Simulation summary

HSE03 predicts that CsCl-type RhIn (-2% biaxial strain parallel to (001)) has a lowest optical phonon frequency at Γ (imaginary shown as negative) of 168.1 cm^-1. BLYP predicts that K3In2Br5 (I4/mmm) has a lowest optical phonon frequency at Γ (imaginary shown as negative) of 21.23 cm^-1. r²SCAN predicts that CsAuZrF6 (C2) (keeping the CsInZrF6 lattice) has a lowest optical phonon frequency at Γ (imaginary shown as negative) of -144.1 cm^-1 and a long-wavelength refractive index n∞ averaged over polarisation directions of 1.457. r²SCAN predicts that Au2AgGa2 (P-3m1) has a lowest optical phonon frequency at Γ (imaginary shown as negative) of 47.19 cm^-1. HSE predicts that HfTiN2S (I4mm) (+1% biaxial strain parallel to (001)) has a lowest optical phonon frequency at Γ (imaginary shown as negative) of 64.38 cm^-1. GGA-PBEsol gives LaAgO (P4/nmm) a lowest optical phonon frequency at Γ (imaginary shown as negative) of 44.36 cm^-1. Stillinger-Weber (force field) gives Hg4S2SeTe (R3m) a lowest optical phonon frequency at Γ (imaginary shown as negative) of 30.70 cm^-1. PET-OMat-S (machine-learned potential) predicts that GeSi8C (R3m) has a lowest optical phonon frequency at Γ (imaginary shown as negative) of 70.55 cm^-1.